DFT results

formula & space group & case & theory & remark & result \\
\hline
As2Se3 & #164 & two-dimensional structure, 1-layer-thick film & GLLB-SC & - & hole effective mass mh* harmonically averaged over directions 0.517 m_e \\
ordered AuInTe1.75Se0.25 & #8 & - & PBEsol & - & hole effective mass mh* harmonically averaged over directions 0.362 m_e; mixing enthalpy with respect to I-42m AuInTe2 and I-42m AuInSe2 2.899 meV per atom \\
RbK2H2F & #139 & - & r2SCAN & - & hole effective mass mh* harmonically averaged over directions 1.494 m_e \\
RbKN6 & I422 & - & HSEsol & - & hole effective mass mh* harmonically averaged over directions 1.564 m_e; highest Γ-point phonon frequency of the simulation cell 2252 cm-1; mixing enthalpy with respect to I4/mcm KN3 and I4/mcm RbN3 4.197 meV per atom \\
In5GaSe3S3 & #8 & - & rev-vdW-DF2 & - & hole effective mass mh* harmonically averaged over directions 0.239 m_e \\
K3RbLi4Te4 & I4mm & - & AK13 & doubtful & hole effective mass mh* harmonically averaged over directions 1.302 m_e \\
Bi5SbS4Te5 & Cm & sheet, 2 layers & LDA & - & hole effective mass mh* harmonically averaged over directions 1.069 m_e \\
Rb3TaS2Se2 & #42 & - & r2SCAN & - & hole effective mass mh* harmonically averaged over directions 1.423 m_e; shear modulus (VRH average) 6.80 GPa; VRH Young's modulus 17.93 GPa; polycrystalline Poisson's ratio ν (Hill average) 0.318; polycrystalline longitudinal sound velocity 2.547 km/s; speed of sound (shear waves, polycrystal) 1.316 km/s \\
MoSeTe & #58 & - & LDA & - & hole effective mass mh* harmonically averaged over directions 1.292 m_e \\
ordered WS1.5Te0.5 & #12 & two-dimensional structure, thickness of 2 layers & r2SCAN+D3(BJ) & - & hole effective mass mh* harmonically averaged over directions 0.732 m_e \\
In2Te5 & C2/m & - & rVV10 & doubtful & hole effective mass mh* harmonically averaged over directions 0.512 m_e \\
ordered Al2Te0.5S2.5 & #44 & - & PBEsol & doubtful & hole effective mass mh* harmonically averaged over directions 2.064 m_e \\